DFT results

Within r2SCAN+rVV10, cubic SnNi$_2$O$_4$ (Fd$\bar{3}$m, cubic) (remark: not the ground state) is found to have an electron effective mass of 0.33 electron masses.
Within DFT-PBEsol, tetragonal MgCs$_2$GeTe$_4$ (I$\bar{4}$2m, tetragonal) is found to have an electron effective mass of 0.42 electron masses.
Within hybrid DFT (HSE06), trigonal ordered WS$_{0.5}$Te$_{1.5}$ (P$\bar{3}$m1, trigonal) is found to have an electron effective mass of 0.52 electron masses.
Li2Be2PAs (P4mm) was studied in HSEsol, where its electron effective mass equals 0.31 electron masses.
In2SSe2 (I41md) was studied in DFT-PBEsol, where its electron effective mass equals 0.20 electron masses.
Within hybrid DFT (HSE06), monoclinic ordered K$_{0.4}$Na$_{0.6}$H (C2/m, monoclinic) is found to have an electron effective mass of 0.55 electron masses.
Within mTASK, rhombohedral ScCsTe$_2$ (R$\bar{3}$m, rhombohedral) is found to have an electron effective mass of 0.77 electron masses.
Within DFT-PBEsol, monoclinic BiCaBO$_4$ (C2/m, monoclinic) is found to have an electron effective mass of 0.64 electron masses.
Within WC, orthorhombic AgLuBaSe$_3$ (Cmcm, orthorhombic) is found to have an electron effective mass of 0.59 electron masses.
Within TM, tetragonal HfCs$_2$Cl$_4$Br$_2$ (I4/mmm, tetragonal) (remark: doubtful) is found to have an electron effective mass of 1.64 electron masses.
Within DFT (r2SCAN), orthorhombic LuYNaF$_7$ (Amm2, orthorhombic) is found to have an electron effective mass of 0.63 electron masses.
rhombohedral ordered Mg$_{0.25}$Hg$_{0.25}$Zn$_{0.5}$S (R3m, rhombohedral) was studied in r2SCAN-L, where its electron effective mass equals 0.18 electron masses.
Within TASK, PbZnS2 (R-3m) is found to have an electron effective mass of 0.23 electron masses.
Within DFT-PBEsol, monoclinic Ca$_3$AlGa$_2$Si$_2$NbO$_{14}$ (C2, monoclinic) is found to have an electron effective mass of 1.44 electron masses.
Within DFT (LDA), monoclinic In$_2$MgSe$_2$Te$_2$ (C2, monoclinic) is found to have an electron effective mass of 0.13 electron masses.
BaTiN2 (I-42d) was studied in mBEEF, where its electron effective mass equals 1.62 electron masses.
trigonal Mg$_6$SrBa$_2$N$_6$ (P$\bar{3}$1m, trigonal) was studied in DFT-PBEsol, where its electron effective mass equals 0.49 electron masses.
trigonal ordered Al$_{0.25}$Ga$_{0.75}$P$_{0.75}$Sb$_{0.25}$ (P3m1, trigonal) was studied in hybrid DFT (HSE06), where its electron effective mass equals 0.20 electron masses.
Within DFT-PBEsol, monoclinic Cr$_3$Rb$_3$Te$_5$S (Cm, monoclinic) (remark: doubtful) is found to have an electron effective mass of 0.34 electron masses.
Within optB88-vdW, trigonal AgLaRb$_2$I$_6$ (P$\bar{3}$m1, trigonal) is found to have an electron effective mass of 0.71 electron masses.
Within DFT (r2SCAN), rhombohedral RhLiSe$_2$ (R$\bar{3}$m, rhombohedral) (remark: doubtful) is found to have an electron effective mass of 0.61 electron masses.
Within hybrid DFT (HSE06), trigonal RuInKH$_6$ (P312, trigonal) is found to have an electron effective mass of 0.79 electron masses.
tetragonal GaCd$_2$KSe$_4$ (I$\bar{4}$, tetragonal) was studied in DFT-PBEsol, where its electron effective mass equals 0.12 electron masses.
Within DFT (LDA), monoclinic ZnMgSb$_2$O$_7$ (C2, monoclinic) is found to have an electron effective mass of 0.28 electron masses.
Within hybrid DFT (HSE06), Al5P2As3 (Cm) (remark: doubtful) is found to have an electron effective mass of 0.31 electron masses.
orthorhombic AlGa$_2$N$_2$P (Imm2, orthorhombic) was studied in r2SCAN+D4, where its electron effective mass equals 0.19 electron masses.
rhombohedral Li$_2$NaSbBr$_6$ (R$\bar{3}$, rhombohedral) was studied in DFT-PBEsol, where its electron effective mass equals 0.74 electron masses.
tetragonal AlIn$_4$AuSe$_8$ (P$\bar{4}$2m, tetragonal) was studied in DFT (r2SCAN), where its electron effective mass equals 0.14 electron masses.
trigonal ordered Cd$_{0.75}$Hg$_{0.25}$S$_{0.75}$Se$_{0.25}$ (P3m1, trigonal) was studied in DFT-PBEsol, where its electron effective mass equals 0.05 electron masses.
Within DFT-PBEsol, cubic perovskite YAlO3 (Pm-3m) is found to have an electron effective mass of 0.45 electron masses.
Within DFT (r2SCAN), BaCaAg2As2 (P-3m1) (remark: doubtful: the gap is so narrow that the bands may be inverted) is found to have an electron effective mass of 0.03 electron masses.
Within DFT-PBEsol, rhombohedral PbNaSeI (R3m, rhombohedral) is found to have an electron effective mass of 0.44 electron masses.